DFT results

HSE06-D3(BJ)//r2SCAN+rVV10 predicts that the reaction Zr(NMe2)3* + F* → ZrF(NMe2)3(g) at the added Zr atom (originally bonded to 6 F) on β-ZrF4(100) with one added ZrF4 unit (1.54 nm² cell) (remark: not checked against measurements) has an etch product desorption energy of 3.01 eV.

ωB97M-V//r2SCAN+rVV10 predicts that the reaction La(NMe2)* + 2 Cl* → La vacancy + LaCl2(NMe2)(g) at a top La atom (originally bonded to 8 Cl) on (10-10)-oriented LaCl3 surface (1.96 nm² cell) (remark: not checked against measurements) has an etch product desorption energy of 5.25 eV.

HSE06-D3(BJ)//r2SCAN+rVV10 gives the reaction HfCl2* + 2 F* → Hf vacancy + HfF2Cl2(g) at a top Hf atom (originally bonded to 6 F; already out on the surface, 6.3 Å from its lattice site) on m-HfO2(-111) fluorinated to 18.3 F per nm² (in a rebuilt form of the surface, 1.31 nm² cell) (remark: not checked against measurements; the surface has many rebuilt forms, and lower ones may exist; the surface is metastable, as it has a lower form) an etch product desorption energy of 2.43 eV.

r2SCAN+rVV10 gives the reaction Zr(NH3)* + 4 F* → Zr vacancy + ZrF4(NH3)(g) at a top Zr atom (originally bonded to 6 F) on ZrF4 in the amorphous phase (1.39 nm² cell) (remark: not checked against measurements; one site of one small amorphous model) an etch product desorption energy of 3.41 eV.